Computed values

[r2SCAN+rVV10] unpassivated silicon (100) in the p(2×2) tilted-dimer structure, surface Si atom (bonded to 3 Si, and to Cl of the adsorbate; 0.4 Å below the adsorbate-free surface's top heavy atom; one of 4 alike) beside reacted GeCl4 (split into Cl2Ge (on Si) and 2 × Cl (on Si)), θ = 0.85 nm⁻² (remark: other products may be lower): shortest bond length Si-Si = 2.35 Å, longest bond length Si-Si = 2.41 Å, bond length Si-Cl (to the adsorbate) = 2.31 Å